First-principles data

Crystal; System; Theory; Remark; Electronic dielectric constant along a; Electronic dielectric constant ε∞ along b; Optical dielectric constant along the c axis
Sr-site-substituted SrTiO₃ in the perovskite structure (1 Ba per 4 f.u.); (111) film at -2% biaxial strain, space group Pm, pseudocubic axes a ≤ b ≤ c; PBEsol on r2SCAN+rVV10 geometries; "this method missed its lab check; for one orientation of the dopants"; 6.34; 6.35; 6.35